Computed values

Rh1 Ru1 Ti1 Zn1 (space group P4mm), neutral vacant Ti site (Va<sub>Ti</sub>), 32-atom supercell by DFT (r2SCAN) → density of states within about 0.4 eV of the Fermi level 0.646 states/eV per atom